Q: What does r²SCAN+rVV10 give for CsPd2AlGe [P4/nmm]?
A: The net magnetic moment μ is 0.00 Bohr magnetons per atom.

Task: estimate the r²SCAN result for In₂GaN₃ [Cm, #8].
Answer: net magnetic moment μ 0.00 Bohr magnetons per atom

Task: estimate the r²SCAN result for VNi₂Bi [Cmcm, #63].
Answer: net magnetic moment μ 0.00 Bohr magnetons per atom

Q: What does HSE06 give for Mg₃Ga₃N₅ [R3̄m, #166]?
A: The net magnetic moment μ is 0.00 Bohr magnetons per atom.

Q: What does r²SCAN+rVV10 give for Sr5O4 [C2/m]?
A: The net magnetic moment μ is 0.00 Bohr magnetons per atom.

Q: What does r²SCAN give for BeGaAlSiN₄ [I4̄, #82]?
A: The net magnetic moment μ is 0.00 Bohr magnetons per atom.

Task: estimate the HSE06 result for Ag₂BeGeS₄ [I4̄, #82].
Answer: net magnetic moment μ 0.00 Bohr magnetons per atom

Task: estimate the r²SCAN result for GeOsSe [Pmn2₁, #31].
Answer: net magnetic moment μ 0.00 Bohr magnetons per atom